DFT results

PBEsol ΔSCF on r2SCAN+rVV10 geometries gives a surface Hf atom (bonded to 6 O, and to I of the adsorbate; 1.8 Å below the adsorbate-free surface's top heavy atom; one of 2 alike) beside intact adsorbed SiI4 on hydroxylated monoclinic HfO2(-111), with 2.3 terminal OH and 2.3 bridging OH per nm² (coverage 0.76 per nm²) (remark: its lab check passed, but had no case like this; partly dissociated, with a bond stretched by over 18%; its calibration, in a metal, may not carry over; at best metastable, as a reacted form is lower; less sure for a transition metal in a compound) a Hf 4f7/2 binding energy (referenced to the vacuum level of the adsorbate-free surface, calibrated to one measured line) of 21.02 eV.